DFT results

At the r2SCAN meta-GGA level, a Zn atom (bonded to 4 O; 3.42 Å from the defect) at interstitial H (charge -1; as a hydroxyl; nearest metals Zn at 2.4 Å, In at 2.5 Å, In at 2.5 Å, Ga at 2.7 Å and Ga at 2.7 Å) in amorphous In-Ga-Zn oxide (In:Ga:Zn = 2:3:1) (remark: not checked against measurements; a learned potential made the glass; metals trap two of the electrons, and in HSE06 such forms are almost never as stable as charge +1; without the cell's charged background, about 0.2 eV higher per unit of positive charge; with the core hole its sign may differ) shows an initial-state ΔBE(Zn 1s) vs. the Zn mean in the defect-free film of 0.12 eV and a Zn 1s BE shift (initial state only, same atom, defective minus pristine) of -0.19 eV.

At the r2SCAN meta-GGA level, a Zn atom (bonded to 5 O; to 4 O without the defect; 3.43 Å from the defect) at interstitial H (charge +1; as a hydroxyl; nearest metals Ga at 2.4 Å, Ga at 2.8 Å, Ga at 2.8 Å, Zn at 2.8 Å and Ga at 2.9 Å) in amorphous In-Ga-Zn oxide (In:Ga:Zn = 1:2:1) (remark: not checked against measurements; a learned potential made the glass; includes a lasting rearrangement of the glass; without the cell's charged background, about 0.2 eV higher per unit of positive charge; with the core hole its sign may differ) shows an initial-state ΔBE(Zn 1s) vs. the Zn mean in the defect-free film of 0.23 eV and a Zn 1s BE shift (initial state only, same atom, defective minus pristine) of 0.09 eV.